Computed values

crystal; symmetry; case; method; remark; result
the reaction RuCl4* → RuCl3* + Cl* on Ru/Si-terminated CsCl-type RuSi(110) precovered with 4.1 I per nm²; -; 0.97 nm² cell; harmonic transition-state theory on RPBE//rev-vdW-DF2; "the layer rearranges into a higher form than its reference, and a lower one may exist; an adsorbed state may be short-lived; the saddle has no imaginary mode on a rigid slab; may be too fast, as any rise to the separated fragments isn't counted"; "log₁₀ of the forward rate constant kf (s⁻¹) at 200 °C 5.6; log₁₀ of the forward rate constant kf (s⁻¹) at 300 °C 6.8; log₁₀ of the forward rate constant kf (s⁻¹) at 400 °C 7.7"
adsorbate-free β-Si3N4(10-10); -; "C atom (in C2H3O2; bonded to 2 O and C) of reacted acetic acid (split into C2H3O2 (on Si) and H (on N)), surface coverage 0.76 nm⁻²"; HSE06 ΔSCF on r2SCAN+rVV10 geometries; "its lab check passed, but had no case like this; other products may be lower; less sure, as electrons probably drifted into a level that the hole pulls down"; C 1s core ionization energy (relative to the vacuum level of the surface with no adsorbate, calibrated using one experimental peak) 295.41 eV
clean GaN (10-10); -; "reaction NH3(g) → NH2* + H* (dissociative adsorption; NH2 goes to the B atom and H to the N atom) at two bonded surface atoms (bare B and bare N), slab model with a 1.32 nm² lateral cell"; ωB97M-V//r2SCAN+rVV10; "r2SCAN+rVV10 missed its lab check on barriers; a higher saddle may lie on the way; the adsorbed state is at another site"; activation barrier relative to the adsorbed state 1.89 eV
cubic Sc2O3; Ia-3; Mg on Sc's site, on the Sc site with 6 O neighbours at a mean 2.12 Å, net spin 2 μB at charge +1 and 1 μB at charge 0; DD-r2SCAN; "the same atoms are lower as another defect; the host itself traps this carrier about as well"; "(+1/0) donor level above the valence band 1.06 eV; (+1/0) donor level below the conduction band 5.65 eV"